Simulation summary

According to Stillinger-Weber (force field), monoclinic ordered CdS0.25Se0.25Te0.5 [Pm, #6] ((001) biaxial strain, ε = -2.4%) has a strain energy per atom of 10.07 meV atom⁻¹ and a mean biaxial stress (tension positive) of -2.286 GPa.
At the DFT (PBE) level, orthorhombic ordered AlAs0.5Sb0.5 [C222, #21] (under uniaxial strain of -4.5% in the [100] direction, other dimensions fixed) shows a strain energy per atom of 15.47 meV atom⁻¹ and a uniaxial normal stress (compression negative) of -4.160 GPa.
At the SevenNet-l3i5 (machine-learned potential) level, cubic LuAu2In [Fm-3m, #225] ((001) biaxial strain, ε = +1.5%) shows a strain energy per atom of 2.109 meV atom⁻¹ and a mean biaxial stress (tension positive) of 1.095 GPa.
According to DFT (PBEsol), cubic MnCoSn2 [Fm-3m, #225] (-2.4% (111) biaxial strain, out-of-plane dimension fixed) (remark: not the ground state; doubtful) has a strain energy per atom of -8.198 meV atom⁻¹.
According to DFT (PBEsol), trigonal AuCu5I6 [P3m1, #156] ((11-20) biaxial strain, ε = -2%) (remark: doubtful) has a strain energy per atom of 4.565 meV atom⁻¹.
According to rev-vdW-DF2, rhombohedral CdPTe3 [R-3, #148] (shear strain of +3.6% between the [1-100] and [11-20] directions) has a strain energy per atom of 2.394 meV atom⁻¹ and a shear stress component of 0.708 GPa.
According to SevenNet-l3i5 (machine-learned potential), monoclinic PdAu3 [C2/m, #12] ((100) biaxial strain, ε = +2.4%) has a strain energy per atom of 8.051 meV atom⁻¹ and a mean biaxial stress (tension positive) of 2.942 GPa.
At the DFT-LDA level, zincblende ZnS [F-43m, #216] ((001) biaxial strain, ε = +1%) shows a strain energy per atom of 1.015 meV atom⁻¹ and a mean biaxial stress (tension positive) of 0.973 GPa.
According to DFT (PBEsol), monoclinic Ge2Sb2Te5 [Cm, #8] (under uniaxial strain of +2.4% in the [001] direction) has a strain energy per atom of 3.447 meV atom⁻¹ and a uniaxial normal stress (compression negative) of 1.457 GPa.
According to PBE+D3(BJ), monoclinic MgAlSe2I [P2/m, #10] (shear strain of +1.8% between the [001] and [010] directions) has a strain energy per atom of 0.315 meV atom⁻¹ and a shear stress component of 0.210 GPa.
According to DFT (PBEsol), Ba2ZrTiO6 [Amm2] (-1.5% biaxial strain in the (001) plane) has a strain energy per atom of 6.260 meV atom⁻¹ and a mean biaxial stress (tension positive) of -4.966 GPa.
According to DFT (PBE), tetragonal SiO2 [I-4, #82] ((110) biaxial strain, ε = +1.5%) has a strain energy per atom of 0.900 meV atom⁻¹ and a mean biaxial stress (tension positive) of 0.901 GPa.